First-principles data

* β-Ga2O3, Sr substituting for Ga, charge +1, spin 1, on the Ga site with 6 O at a mean 2.00 Å, about Cs symmetry, nucleus: Ga with 6 O at 1.93 to 2.07 Å, 2.07 Å from the atom with the most spin, mean of 2 alike: PBEsol on HSE06 geometries (remark: a lower, rearranged state exists; the isotropic part lacks core polarization) isotropic ⁶⁹Ga hyperfine coupling a -14.8 MHz, axial ⁶⁹Ga hyperfine coupling b (A∥ = a + 2b) 0.26 MHz
* P_Al at the CSL interface between NiAl(110) and wurtzite AlN(000-1) with N termination of the AlN, substituting for Al 3.0 Å from the interface plane, one solute atom per 0.93 nm², matched at 8:11 surface cells, rotated by 12.4°, AlN strained by 3.7% and -2.7%: r2SCAN meta-GGA (remark: not checked against measurements; an idealized interface, with no sites tried inside the AlN) segregation energy from a substitutional site in bulk NiAl (negative if bound) -0.97 eV